Simulation summary

1. CF4 on a fluorinated monoclinic HfO2(001) slab with 7.6 F in bridging sites per nm², 0.95 intact molecules per nm²: HSE06-D3//r2SCAN+rVV10 (remark: not checked against measurements; one of several forms of this termination; the surface is metastable, as it has a lower form) adsorbate binding energy Eb (more negative = stronger binding) -0.26 eV
2. AlH3(NMe3) adsorbed on Ir(111), with a quarter layer of O in fcc hollows (2×2), coverage 0.98 per nm², intact: vdW-DF2 (remark: not checked against measurements; at best metastable, as a reacted form is lower in r2SCAN+rVV10) adsorbate binding energy Eb (more negative = stronger binding) -0.36 eV
3. InMe3 adsorbed on Si(110), with one H on each top Si atom, 0.80 intact molecules per nm²: r2SCAN+rVV10 (remark: not checked against measurements) adsorbate binding energy Eb (more negative = stronger binding) -0.46 eV
4. SiF4 adsorption on isolated single-layer h-BN without a substrate, 0.74 intact molecules per nm²: ωB97M-V//r2SCAN+rVV10 (remark: not checked against measurements) adsorbate binding energy Eb (more negative = stronger binding) -0.26 eV
5. Si2H6 adsorbed at the bare (10-10) facet of AlN, 1.08 intact molecules per nm²: r2SCAN+rVV10 (remark: not checked against measurements; at best metastable, as a reacted form is lower in r2SCAN+rVV10) adsorbate binding energy Eb (more negative = stronger binding) -0.85 eV
6. MeOH adsorbed on bare α-Al2O3(0001), 0.73 intact molecules per nm²: RPA@PBEsol//r2SCAN+rVV10 adsorbate binding energy Eb (more negative = stronger binding) -1.49 eV
7. atomic F on C-precovered Ru(0001) (3.9 C/nm²), A = 1.02 nm²: r2SCAN+rVV10//rev-vdW-DF2 (remark: the same calculation in rev-vdW-DF2 missed its lab check on clean surfaces; the search may have missed a lower arrangement of the layer) adsorption energy ΔE_ads (exothermic negative) -3.94 eV, ΔE_ads relative to the clean surface (positive = weaker adsorption) 0.28 eV
8. HNEt2 adsorbed on α-cristobalite SiO2(101) with 2.4 OSiMe3 and 2.4 OH per nm², 0.61 intact molecules per nm²: HSE06-D3//r2SCAN+rVV10 (remark: not checked against measurements; distant slab atoms move, so it may depend on the cell's size; one of several forms of this termination) adsorbate binding energy Eb (more negative = stronger binding) -0.81 eV
9. Al(CH3CH(CH2)CH3)3 adsorbed on Al-terminated θ-CuAl2(001) precovered with 1.1 acac per nm², 1.83 nm² cell, acac: acetylacetonate: rev-vdW-DF2 (remark: this method missed its lab check on clean surfaces; the surface itself rearranges) adsorption energy ΔE_ads (exothermic negative) -1.57 eV
10. Ta(NtBu)(NEt2)3 adsorbed on bare MgO(100), 0.57 intact molecules per nm²: r2SCAN+rVV10 (remark: not checked against measurements) adsorbate binding energy Eb (more negative = stronger binding) -1.15 eV
11. CH3C(CH2)CH3 adsorbed on N/Ti-terminated TiN(100): r2SCAN+rVV10//rev-vdW-DF2 (remark: the same calculation in rev-vdW-DF2 missed its lab check) adsorption energy ΔE_ads (exothermic negative) -0.79 eV, E_f (vs. CH4(g), H2(g)) 2.91 eV
12. SiMe3(NHSiMe3) adsorbed on Mo(110), with half a layer of O in threefold hollows (2×1), 0.89 intact molecules per nm²: r2SCAN+rVV10 (remark: not checked against measurements) adsorbate binding energy Eb (more negative = stronger binding) -0.93 eV
13. Br2 adsorbed on β-Si3N4(0001) with 6.0 NH2 and 6.0 NH per nm², coverage 0.67 per nm², intact: rev-vdW-DF2//r2SCAN+rVV10 (remark: not checked against measurements) adsorbate binding energy Eb (more negative = stronger binding) -0.84 eV
14. Al(CH2CHCH2)Cl2 on Al/Rh-terminated RhAl(110): rev-vdW-DF2 (remark: this method missed its lab check) adsorption energy ΔE_ads (exothermic negative) -2.56 eV, energy of formation from Al(s), CH4(g), HCl(g) and H2(g) -1.31 eV
15. HCl(ads) on Si-terminated t-MoSi2(112) with preadsorbed Si (7.3 nm⁻²), A = 1.24 nm²: RPBE//rev-vdW-DF2 (remark: the same calculation in rev-vdW-DF2 missed its lab check on clean surfaces; the search may have missed a lower arrangement of the layer) adsorption energy ΔE_ads (exothermic negative) 0.06 eV, ΔE_ads relative to the clean surface (positive = weaker adsorption) 0.05 eV
16. HCl on the bare rhenium (0001) surface, 0.95 intact molecules per nm²: vdW-DF2 (remark: the same calculation in r2SCAN+rVV10 missed its lab check; at best metastable, as a reacted form is lower in r2SCAN+rVV10) adsorbate binding energy Eb (more negative = stronger binding) -0.18 eV
17. EtSH adsorbed on Ge(100)-(2×1), with one H on each dimer atom, 0.78 intact molecules per nm²: r2SCAN+rVV10 (remark: not checked against measurements) adsorbate binding energy Eb (more negative = stronger binding) -0.31 eV
18. Ni(acac)2 adsorbed on Al/Ni-terminated NiAl(110) precovered with 21.9 Ni per nm², 1.64 nm² cell, acac: acetylacetonate: RPBE//rev-vdW-DF2 (remark: the same calculation in rev-vdW-DF2 missed its lab check on clean surfaces; the program warned about an electronic state) adsorption energy ΔE_ads (exothermic negative) -0.34 eV
19. NiCp2 adsorbed on bare NiSi(010), in the setting Pnma, whose b is the shortest axis, coverage 0.89 per nm², intact: rev-vdW-DF2 (remark: not checked against measurements; partly dissociated, with a bond stretched by over 18%; the thin slab distorts; the surface is metastable, as it has a lower form) adsorbate binding energy Eb (more negative = stronger binding) -2.13 eV
20. Al(Me-amd)(CH3)2/Al3Sc(111) (Al/Sc termination), Me-amd: N,N'-dimethylacetamidinate: RPBE//rev-vdW-DF2 (remark: the same calculation in rev-vdW-DF2 missed its lab check) adsorption energy ΔE_ads (exothermic negative) 0.33 eV, energy of formation from Al(s), CH4(g), NH3(g) and H2(g) 5.97 eV
21. clean anatase TiO2(101) with adsorbed AsH3, 0.86 intact molecules per nm²: HSE06-D3//r2SCAN+rVV10 (remark: not checked against measurements) adsorbate binding energy Eb (more negative = stronger binding) -0.71 eV
22. SiCl3CH3 adsorbed on the Si-terminated C54 TiSi2(111) surface: optB88-vdW//rev-vdW-DF2 (remark: the same calculation in rev-vdW-DF2 missed its lab check) adsorption energy ΔE_ads (exothermic negative) -0.50 eV, energy of formation from CH4(g), SiH4(g), HCl(g) and H2(g) -2.96 eV
23. hydrogen atom bound to the bare nickel(111) surface, adsorbate loading of 1.20 per nm²: RPBE (remark: the same calculation in r2SCAN+rVV10 missed its lab check) adsorbate binding energy Eb (more negative = stronger binding) -2.68 eV, adsorption energy relative to ½ H2 -0.40 eV
24. imidazole adsorbed on amorphous Si2N2O with 1.7 NH2, 3.4 OH and 3.4 NH per nm², 0.85 intact molecules per nm²: ωB97M-V//r2SCAN+rVV10 (remark: not checked against measurements; one small patch, and a learned potential made the glass; the surface is metastable, as it has a lower form) adsorbate binding energy Eb (more negative = stronger binding) -0.86 eV